Calculated properties

La2Pt3InSi4 in C222, orthorhombic, As incorporated on the Si sublattice (site 3 of 3), 1 in every 12 substituted / DFT-r2SCAN / density of states within about 0.4 eV of the Fermi level 0.286 states/eV per atom
LaPt3Al2 in Cmcm / r2SCAN+SOC (remark: doubtful: it includes the strain energy of another functional's geometry) / formation energy -1.1 eV/atom
BaMgO2 in Pnma, orthorhombic, (001) surface plane, 6.0-Å-thick slab / DFT-PBEsol / ionization energy 4.9 eV
CdMn2Br6 in P-31m, sheet, 1 layer / BEEF-vdW (remark: doubtful: it includes the strain energy of another functional's geometry) / formation energy -1.0 eV/atom
AuBi, (001) slab, ~12 Å thick / DFT-HSE06 / density of states within about 0.2 eV of the Fermi level 0.403 states/eV per atom
ScIn3Al4N8 in C2, monoclinic, neutral In monovacancy (site 1 of 2), periodic cell with 32 atoms / DFT-r2SCAN (remark: doubtful: the cell, or its vacuum, may be too small for this result) / computed widest gap near the Fermi level 1.010 eV / computed gap between filled and empty levels 0.800 eV
Sc3ZrO in Cm / DFT-r2SCAN / lattice constant a 10.32 Å / lattice constant b 6.464 Å / lattice constant c 5.750 Å / density 4.192 g/cm³ / mean distance to the nearest neighbour 2.313 Å / β of the conventional cell 90.04 °
Sr2CuCrO3S in P4/nmm / PBEsol+DMFT / computed band gap 1.6 eV
TiNbMo4Ru2 in R-3m, rhombohedral, (11-20) surface plane, 4.4-Å-thick slab / DFT-HSE06 / density of states within about 0.2 eV of the Fermi level 0.691 states/eV per atom
Sc3Cu6Ga5 in C2/m, neutral Sc interstitial, 28-atom cell, from the pure elements / DFT-r2SCAN / formation energy 1.0 eV
Sc3Zr in P4/mmm, (110) surface, 4.5 Å film / HSEsol / computed band gap 0.0 eV
CoNi3 in R-3m, (11-20) surface, 6.1 Å film / DFT-HSE06 / work function 4.1 eV
UPS in P4/nmm, tetragonal, Sb incorporated on the S sublattice, 25% Sb doping / DFT-PBEsol / density of states within about 0.4 eV of the Fermi level 1.784 states/eV per atom / spin polarisation near the Fermi level 64.06 % / net spin moment of the cell 7.025 μB / largest spin moment on one atom 1.797 μB
Ta2MnRu in P4/mmm, tetragonal / DFT-HSE06 (remark: doubtful: it includes the strain energy of another functional's geometry) / formation energy -0.1 eV/atom
V2FePt6 in P-62m, hexagonal / DFT-PBEsol (remark: not the ground state; without LO-TO splitting) / highest zone-center phonon frequency 267 cm-1
Ti4AgAl5 in P4/mmm, tetragonal, (110) surface plane, 8.0-Å-thick slab / PET-MAD-S 1.6 (machine-learned potential) / surface energy 1.7 J/m2
La6NbO12 in R-3, rhombohedral, (10-11) surface plane, 13.2-Å-thick slab / DFT-HSE06 / computed band gap 0.0 eV
platinum diselenide, Cl incorporated on the Se sublattice in a sheet, 12.5% Cl doping / DFT-PBEsol / work function 4.7 eV
CdZn4Se2Te3 in R3m, rhombohedral / Stillinger-Weber (force field) / bulk modulus 61 GPa
Cs2YbBrCl3 in Immm / LAK (remark: 4f levels left out) / computed band gap 5.3 eV
K2Sn2S5 in C2/c, As substituting for S (site 1 of 3), 1 in 20 / HSE03 / computed gap between filled and empty levels 1.283 eV / net spin moment of the cell 1 μB / largest spin moment on one atom 0.521 μB
Y2RhSn in P21/m / DFT-PBEsol / density of states within about 0.2 eV of the Fermi level 0.510 states/eV per atom
ordered Sr0.8Ca0.2S in I4/mmm, tetragonal, neutral H at an interstitial site, 30-atom supercell, elemental reference states / optPBE-vdW (remark: doubtful: it includes the strain energy of another functional's geometry) / formation energy 2.0 eV
Ta2WMo2Si3 in C2/c, monoclinic, neutral Mo-on-Si antisite (next to 4 Mo, 2 Si and 4 Ta), periodic cell with 32 atoms / DFT-r2SCAN / mean outward shift of the defect site's first shell of neighbours 0.039 Å / largest shift of a host atom 0.069 Å
A15 Ta3Sn, Pb incorporated on the Ta sublattice, 1 in every 24 substituted / DFT-r2SCAN / lattice constant a 5.317 Å / mean distance from the doped site to its 14 nearest neighbours 3.169 Å / change in volume per atom 1.362 %
diplatinum silicide in P31m, trigonal, Nb incorporated on the Pt sublattice (11-fold site), 1 in every 18 substituted / DFT-r2SCAN / substitution energy 0.0 eV
Ta6WC7 in C2/m, (001) surface, 13.9 Å film / WC / density of states within about 0.2 eV of the Fermi level 0.315 states/eV per atom
B2 VRu, Ir incorporated on the vanadium sublattice, 1 in every 16 substituted / DFT-r2SCAN / substitution energy -0.1 eV
RbAgAu2Se2 in C2/m / DFT-HSE06 / mean distance from Ag to its 2 nearest neighbours 2.540 Å / mean distance from Au to its 2 nearest neighbours 2.446 Å
BaMnWO6 in P312, trigonal, neutral He at an interstitial site, periodic cell with 27 atoms / WC / net spin moment of the cell 9 μB / largest spin moment on one atom 2.670 μB
NbMoS3Se in Cm, monoclinic / rVV10 / computed band gap 0.0 eV
Ru3Ir in P63/mmc, hexagonal, Cu incorporated on the Ru sublattice, 1 in every 18 substituted / DFT-HSE06 / density of states within about 0.4 eV of the Fermi level 0.652 states/eV per atom